DFT results

Task: estimate the r2SCAN+U result for CuO₂Pd in Pmna, orthorhombic.
Answer: formation enthalpy -0.8 eV/atom

Q: What does r²SCAN give for Sr2Cu3In in Fmmm?
A: The formation enthalpy is -0.1 eV/atom.

Q: What does r2SCAN+rVV10 give for BaISbZn in R-3m, rhombohedral?
A: The formation enthalpy is -1.1 eV/atom.

Task: estimate the r²SCAN result for As₃Ca₂MgPd₄ in P-4m2, tetragonal.
Answer: formation enthalpy -0.8 eV/atom